Calculated properties

Q: What does r2SCAN molecular dynamics give for one impact of a neutral 50 eV Ar atom on rearranged form of amorphous SiO2 with F (incident along the normal, aimed at a point 0.1 Å from the middle of the widest gap between the top atoms, on a line that passes 1.84 Å from F 0.5 Å below the top and 1.56 Å from O 1.2 Å below the top, slab at 0 K) (remark: not checked against measurements; a longer run might end differently; one trajectory, not a mean; a learned potential made the glass)?
A: The relaxed depth of the Ar that stays (below the host's highest atom, negative above it) is 5.8 Å, the distance from the Ar that stays to the nearest O atom (after relaxing) is 2.45 Å and the number of the slab's bonds left broken (between the atoms that remain, after relaxing) is 0.00.